Simulation summary

Crystal  Space group  Case  Functional  Remark  Nearest-neighbour distance of Ge in the bulk, charge state 0 [Å]  net charge on the germanium atom from Löwdin population analysis, for the bulk defect with total charge 0 [e]  ΔV_rel (bulk, q = 0) [Å³]
C  Fd-3m  Ge substituting for C at the Lomer dislocation, Burgers vector 1/2⟨110⟩, line along ⟨110⟩, glide plane (001), core structure: 5/7 ring, one defect per 10.1 Å of line  r2SCAN meta-GGA  the crystal between the cell's cores is strongly sheared  1.77  1.05  11.0
SiC  P6_3mc  Ge_Si at the C core of the vacancy-type Frank partial, 4H polytype, b = 1/4[0001], line direction ⟨11-20⟩, fault plane (0001), lowest-energy core found, one defect every 12.3 Å along the line  r2SCAN meta-GGA  -  1.96  0.89  3.0